Calculated properties

Cd5HgS3TeSe2 (space group #6) by PET-OMAD-S+D3(BJ) (machine-learned potential) → bulk modulus B0 57 GPa
bct silicon (space group #139) by r2SCAN+rVV10 → bulk modulus B0 90 GPa [measured: Si (cubic diamond, Fd-3m): bulk modulus 98 GPa (298 K)]